Simulation summary

SCAN+rVV10 predicts that monoclinic LuIn8As9 in Cm, No. 8 (middle impurity pair) has a calculated largest spacing between adjacent energy levels near the Fermi level of 0.379 eV and a calculated HOMO-LUMO gap of 0.379 eV.
r²SCAN predicts that neutral Va_Pb (site 2 of 3) in triclinic MgPb3S3Se in P1, No. 1 (simulation box of 32 atoms) has a calculated largest spacing between adjacent energy levels near the Fermi level of 1.307 eV and a calculated HOMO-LUMO gap of 0.000 eV.